Computed values

[HSE12s] Rb2PdF5 (space group P4/mmm, no. 123), under 2.5 GPa: DOS within ~0.2 eV of EF = 0.053 states/eV per atom